Calculated properties

Sn2GeSi (P-4m2)
functional: GFN1-xTB (tight binding)
V/N: 28 Å3/atom

Fe2RhCo (Cmmm), under biaxial strain of +0.5% in the (100) plane
functional: DFT (PBE)
magnetic moment per atom: 2.1 Bohr magnetons per atom

Nb3Se4 (P63/m), in the Nb3Te4 lattice
functional: vdW-DF
electronic DOS in a window of about ±0.4 eV centered on the Fermi energy: 0.701 states/eV per atom

wurtzite indium(III) nitride (P63mc)
functional: PET-OMAD-S+D3(BJ) (machine-learned potential)
compression modulus: 138 GPa
experiment: bulk modulus = 139 GPa (wurtzite, from measured elastic constants)

CoNi2Cu3Sn2 (Pm)
functional: PW91
theoretical band gap: 0.0 eV

GeBi2Te4, sheet, uniaxially strained by +1% along a shortest lattice vector
functional: PBE0@PBE
remark: doubtful
ionization energy: 5.2 eV

FeB-type YPt, +2.4% axial strain along [001] at fixed cross-section
functional: PET-MAD-S 1.6 (machine-learned potential)
ΔE vs. the undeformed cell: 5.395 meV atom⁻¹
axial stress under uniaxial loading (tensile positive): 3.128 GPa

AlN (Fm-3m), -4.5% biaxial strain in the (110) plane
functional: CHGNet 0.3.0 (machine-learned potential)
ΔE vs. the undeformed cell: 62.28 meV atom⁻¹
mean in-plane stress σ∥ (positive = tensile): -29.00 GPa

MnNiCl4 (Cmmm), shear strain of +0.75% between the [001] and [010] directions
functional: HSE06 hybrid DFT
theoretical band gap: 2.7 eV

R-niobium(V) oxide, +1% [100] uniaxial strain
functional: DFT (PBEsol)
lattice constant a: 13.00 Å
lattice parameter b: 3.804 Å
c-axis lattice parameter: 3.949 Å
density ρ: 4.521 g/cc
mean distance to the closest neighbouring atom: 1.862 Å
shortest Nb nearest-neighbour distance: 1.790 Å
experiment: unstrained Nb2O5 (phase not stated): density = 4.46 g/cm³

Ca4SnBi (P4mm)
functional: WC
electronic DOS in a window of about ±0.2 eV centered on the Fermi energy: 0.753 states/eV per atom

zirconium titanate (Cmmm), +1.5% [001] uniaxial strain
functional: DFT (PBEsol)
V/N: 12 Å3/atom

cubic lead hafnate
functional: DFT (PBE)
ΔHf: -2.6 eV per atom

In3AlN4 (Pm)
functional: SevenNet-0 (machine-learned potential)
ΔHf: -0.3 eV per atom

PbHg6S7 (R3m)
functional: PET-OMat-S (machine-learned potential)
ΔHf: -0.2 eV per atom

Co3NiSi8 (Cmmm), pressurized to 15 GPa
functional: DFT (PBEsol)
V/N: 12 Å3/atom